[r²SCAN] trigonal LiNi2Sn2 in No. 164: E_f = -0.24 eV per atom
[r²SCAN+rVV10] AgIn31P31I in R3m: E_f = -0.33 eV per atom
[r²SCAN] Ba13Hg2Te13 in I4/mmm: E_f = -1.95 eV per atom
[r²SCAN+rVV10] orthorhombic ScAl3C3 in No. 62: E_f = -0.51 eV per atom